Computed values

| compound | symmetry | functional | result |
|---|---|---|---|
| monoclinic Ir₂Ga(201) slab | Pm | r2SCAN | surface energy σ 1.77 J/m^2 |
| monoclinic Ni₇CrNb₁₆O₄₈ | C2 | r2SCAN+U | average volume per atom 11.2 A^3/atom |
| LaInTi2Sb2O12 | P312 | r2SCAN | formation energy from the elements -2.53 eV per atom |
| CsGaTeS | Cc | HSE06 | calculated VBM–CBM gap 3.16 eV |